ordered Hf$_{0.5}$Zr$_{0.5}$B (P4/mmm, #123), on the lattice of HfZrC2 by DFT (LDA) → theoretical band-gap energy 0.00 eV
cesium magnesium fluoride (Pm$\bar{3}$m, #221) by PBE+D3(BJ) → theoretical lowest direct band-gap energy E$_{dir}$ 6.824 eV
Ni$_5$BiO$_8$ (R$\bar{3}$m, #166) by PBE+U → max. atomic spin moment m$_s$ 1.800 μB
Zn6S5Te (Cm) by DFT-PBE → a 20.46 angstrom, b lattice parameter 3.944 angstrom, lattice constant c 6.821 angstrom, volumetric mass density 4.352 g/cm^3, ⟨d$_{NN}$⟩ 2.378 angstrom, conventional unit cell angle β 109.4 deg
LaCrO3 (R-3c) by PW91 → theoretical band-gap energy 1.49 eV; vs experimental value: LaCrO3 (orthorhombic, Pnma): optical gap 3.4 eV (optical measurement)
FeNiBr$_4$, 2D sheet by vdW-DF-cx → theoretical band-gap energy 0.00 eV
Al4AsP3 (P-43m) by GFN1-xTB (tight binding) → minimum optical phonon frequency ω$_{min}$ at the Γ point (imaginary modes negative) 97.33 cm⁻¹
ZrNiGe (F-43m), on the lattice of TiNiGe by DFT-PBEsol → magnetization M 0.00 Bohr magnetons per atom
MgMnTe$_2$ (P$\bar{4}$m2, #115), -1.2% uniaxial strain along [001] by DFT-PBE → a 4.541 angstrom, lattice constant c 6.318 angstrom, volumetric mass density 4.263 g/cm^3, ⟨d$_{NN}$⟩ 2.745 angstrom, shortest Te–neighbor distance in the first coordination shell 2.723 angstrom, longest Te–X distance (X = first-shell neighbor) 2.810 angstrom
ordered Ge$_{0.625}$Si$_{0.375}$ (R3m, #160), +2.25% uniaxial strain along [0001], other dimensions held by Tersoff (force field) → energy relative to the unstrained structure 5.712 meV per atom, σ (uniaxial, tension positive) 3.726 GPa
Zr$_3$C (P6$_3$22, #182) by DFT-PBE → a 5.741 angstrom, lattice constant c 5.343 angstrom, volumetric mass density 6.222 g/cm^3, ⟨d$_{NN}$⟩ 2.303 angstrom
geikielite (magnesium titanate) by DFT-PBEsol → minimum optical phonon frequency ω$_{min}$ at the Γ point (imaginary modes negative) 223.5 cm⁻¹, ⟨ε$_∞$⟩ 4.744, orientationally averaged refractive index in the long-wavelength limit 2.178, n$_e$ − n$_o$ -0.301; vs experimental value: refractive index 2.19 (geikielite (hexagonal), mean index)
NaI (Fm-3m) by PBE+D3(BJ) → ⟨ε$_∞$⟩ 3.464, orientationally averaged refractive index in the long-wavelength limit 1.861, n$_e$ − n$_o$ 0.000; vs experimental value: electronic permittivity 2.91 (NaCl type), refractive index 1.85 (emission peak 415 nm)
anti-CdCl2-type cesium oxide, -1.2% biaxial strain in the (0001) plane by DFT-r2SCAN → energy relative to the unstrained structure 0.851 meV per atom, half-trace of the in-plane stress tensor (compression negative) -0.328 GPa
ordered InP$_{0.5}$As$_{0.5}$ (P3m1, #156) by DFT-PBE → atomic volume 28.0 A^3/atom
Al$_2$B$_2$N$_3$Sb (Amm2, #38), at 16 GPa by revPBE → density of states N(E) averaged over approximately E$_F$ ± 0.2 eV 0.161 states/eV per atom